Calculations on a C atom (in C8H10O2Ru; bonded to O and Ru, and to 3 Mo of the surface; one of 2 alike) of the adsorbed product of the step Ru(dmbd)(CO)3 → Ru(dmbd)(CO)2* + CO* (dmbd = 2,3-dimethylbutadiene) on Mo(110) (clean surface) (adsorbate coverage of 0.89 per nm²) with PBEsol ΔSCF on r2SCAN+rVV10 geometries (remark: its lab check passed, but had no case like this; the product may have lower forms) yield a BE(C 1s) relative to the Fermi edge with single-line experimental calibration of 284.82 eV.